Calculations on an Al vacancy near the interface of SiO$_2$ on the polar faces of Al$_{0.25}$Ga$_{0.75}$N (3.9 Å into the Al0.25Ga0.75N from interface 2, the N face, (000-1), of Al0.25Ga0.75N against SiO2, at a site bonded to 4 N) with TASK (remark: one site in one model; a metastable level in HSE06; a broken-symmetry spin state; the same calculation in HSE06 missed its lab check) yield a transition level above valence band of Al0.25Ga0.75N (+1/0) of 0.13 eV. Calculations on Ga on Al's site near the interface of Al2O3 on Al0.25Ga0.75N(0001) (1.7 Å into the amorphous Al2O3 from interface 1, the Ga face, (0001), of Al0.25Ga0.75N against Al2O3, at a site bonded to 5 O) with TASK (remark: one site in one model; a metastable level in HSE06; the same calculation in HSE06 missed its lab check) yield a transition level above valence band of Al0.25Ga0.75N (-1/-2) of 3.33 eV. With HSE06, we obtain for a V_N–2H complex near the interface of Si$_3$N$_4$ on the polar Al$_{0.25}$Ga$_{0.75}$N faces (1.4 Å into the Al0.25Ga0.75N from interface 1, the metal face, (0001), of Al0.25Ga0.75N against Si3N4) (remark: one site in one model; a metastable level; its depth differs with its charge; this method missed its lab check) a transition level above valence band of Al0.25Ga0.75N (+1/0) of 3.69 eV and a transition level above valence band of Al0.25Ga0.75N (0/-1) of 3.39 eV.